| Formula | Method | Remark | Thermochemical threshold energy at 0 K [eV] |
|---|---|---|---|
| electron-attachment-induced cleavage of vapor-phase ZnBrI into neutral ZnBr and the atomic iodine anion | ωB97M-V//ωB97X-D3(BJ) | not checked against measurements | 0.24 |